First-principles data

Crystal & Symmetry & Functional & E_f [eV/atom] \\
\hline
V2CuGa4 & P4/mbm & r²SCAN & -0.2 \\
trigonal Ni6V2O9 & #163 & HSE & -1.8 \\
monoclinic BaCaZnGa2GeO8 & #7 & r²SCAN & -2.4 \\
monoclinic Ca2W3O8 & #8 & r2SCAN+U & -2.4 \\
monoclinic MgSc8(SH)6Se2S8 & #5 & r²SCAN & -1.5 \\
Pd8AuAl & P4/m & r²SCAN & -0.3 \\
LuNpO4 & I41/amd & HSE & -3.4 \\
tetragonal KGaGe4Se10 & #82 & r2SCAN+rVV10 & -0.5 \\
Mg3RuI8 & R-3m & HSE06+D3 & -1.0 \\
triclinic LiGdMg2(BF4)8 & #2 & r2SCAN+rVV10 & -3.3 \\
cubic ScIr3B & #221 & GGA-PBEsol & -0.6 \\
Nd2IrCu & P21/m & r²SCAN & -0.5 \\
monoclinic Ti3N2 & #12 & r²SCAN & -1.7 \\
monoclinic Fe6O7 & #5 & r2SCAN+U+rVV10 & -1.5 \\
monoclinic LiSr3Ca2YMg11N12 & #8 & r²SCAN & -1.0 \\
LaFeGe2O7 & P3221 & r2SCAN+U & -2.3 \\
tetragonal strontium lanthanum gallate (SrLaGaO4) & #107 & r²SCAN & -3.0 \\
tetragonal Cr3ZnN & #115 & r²SCAN & -0.3 \\
V2OF8 & Cc & r2SCAN+U+rVV10 & -2.7 \\
hexagonal ZrCu2Zn3 & #191 & r²SCAN & -0.2 \\
orthorhombic ScTi3N4 & #65 & r²SCAN & -2.0 \\
tetragonal Al2CTe & #122 & r2SCAN+rVV10 & -0.3 \\
orthorhombic Ga2P2HF & #31 & r2SCAN+rVV10 & -0.9 \\
TiVW2 & Fm-3m & r²SCAN & 0.0 \\
cubic VCu7P4 & #215 & r²SCAN & -0.2 \\
CuNbO3 & C2/m & r2SCAN+U+rVV10 & -2.2 \\
rhombohedral Zr3Sn2C2 & #166 & r²SCAN & -0.7 \\
Pb2HfSnO6 & R3 & HSE & -2.0 \\
monoclinic Al16O23 & #5 & r2SCAN+rVV10 & -3.3 \\
monoclinic Cd4(NO3)F7 & #12 & HSE06+D3 & -1.7 \\
PbLa6O4(PO4)4 & P-1 & r²SCAN & -3.2 \\
tetragonal Ni4Ga4Sn & #129 & r²SCAN & -0.3 \\